At the B2GP-PLYP-D3(BJ)//ωB97X-D3(BJ) level, gaseous ReBr4 (name: rhenium tetrabromide) shows an electronic energy of the doublet relative to the quartet of 0.14 eV.
At the r2SCAN ΔSCF on r2SCAN+rVV10 geometries level, a surface Ru atom (bonded to 6 Al and 4 Ru, and to C and S of the adsorbate; 0.2 Å above the adsorbate-free surface's top heavy atom) beside reacted thiophene (rearranged) on clean RuAl(110) surface (coverage 1.00 × 10¹⁴ cm⁻²) (remark: its lab check passed, but had no case like this; other products may be lower) shows a core-level Ru 3d5/2 binding-energy shift (relative to the substrate's own line) of 0.65 eV, an initial-state part of the Ru 3d5/2 shift (relative to the substrate's own line) of 0.66 eV and a final-state (screening) part of the Ru 3d5/2 shift (relative to the substrate's own line) of -0.01 eV.
According to ωB97X-D3(BJ), gaseous Ta(NtBu)Cl (name: (tert-butylimido)chlorotantalum) has a Ta-N distance of 1.739 Å, a Ta-Cl distance of 2.300 Å and a Cl-Ta-N angle of 119 degrees.
At the detailed balance with unit sticking on RPBE//rev-vdW-DF2 level, Al(C2H5)F2 adsorbed on the Al/Rh-terminated RhAl(110) surface (remark: the same calculation in rev-vdW-DF2 missed its lab check on binding energies) shows a log10 of the desorption rate constant in s⁻¹ (200 °C) of 7.2, a log10 of the desorption rate constant in s⁻¹ (300 °C) of 9.1 and a log10 of the desorption rate constant in s⁻¹ (400 °C) of 10.3.
At the LDA level, polar orthorhombic Hf0.5Zr0.5O2 with Sn substituting for 6.25% of the cations (single-domain (001) epitaxial film at +2% in-plane biaxial strain, single Hf15Zr15Sn2O64 SQS, 1 ∥ long axis, 3 ∥ polarization defined relative to the fluorite phase) (remark: not checked against measurements) shows an elastic constant C44 of 85 GPa, an elastic constant C55 of 74 GPa and an elastic constant C66 of 111 GPa.
At the r2SCAN+rVV10 level, the 10-cation-layer rutile (P42/mnm) TiO2(001) slab in vacuum (biaxial strain ε = +2%, bare surfaces) (remark: not checked against measurements) shows a mean bond length of O bound to 2 cations (at the face with the higher vacuum level) of 1.87 Å, a mean Bader charge of O bound to 2 cations (at the face with the higher vacuum level) of -1.13 e, a mean bond length of O bound to 3 cations (at the face with the higher vacuum level) of 1.97 Å and a mean Bader charge of O bound to 3 cations (at the face with the higher vacuum level) of -1.13 e.
At the RPBE//rev-vdW-DF2 level, an adlayer of iPr-amd on Cu(111) (1.41 nm² cell, iPr-amd: N,N'-diisopropylacetamidinate) (remark: not checked against measurements) shows a mean formation energy per adsorbate (0.7 per nm², against CH4(g), NH3(g) and H2(g)) of 9.36 eV, a mean formation energy per adsorbate (1.4 per nm², against CH4(g), NH3(g) and H2(g)) of 9.51 eV and a mean formation energy per adsorbate (2.1 per nm², against CH4(g), NH3(g) and H2(g)) of 10.68 eV.
According to r²SCAN, interfacial O at coincident Mo(110)/3C-SiC(111) (Si-terminated) (interfacial solute density of one atom per 0.84 nm², 6:5 surface cells in coincidence at 19.5°, SiC side strained by 2.3% and 0.2%) (remark: not checked against measurements; an idealized interface, with no sites tried inside the SiC; includes a transfer of charge that parted faces wouldn't have) has a free-surface segregation energy from an interstitial site in bulk Mo (negative if bound) (solute on the SiC fracture surface) of -3.64 eV.